transition-state theory on r²SCAN+rVV10 (no better than guessing on published processes) gives the initial uptake of dichlorobis(cyclopentadienyl)hafnium after the inhibitor (dimethylamino)trimethylsilane (100 Pa; a layer with a one-molecule gap in each cell wherever it stays) on bare tungsten(110) versus amorphous SiO2, OH coverage 4.1 nm⁻² (precursor pressure of 10 Pa) (remark: this method missed its lab check on sticking probabilities; first steps on ideal surfaces, not a film's selectivity; one patch of a glass that a learned potential made; the reference surface relaxed to a lower form; the slab has a lower form; this approach missed its lab check on selectivity; uptake on SiO2 may be too high; uptake on W(110) may be too high) a base-10 logarithm of the uptake rate on W(110) relative to SiO2 at 150 °C of 14.5 and a base-10 logarithm of the uptake rate on W(110) relative to SiO2 at 250 °C of 12.6.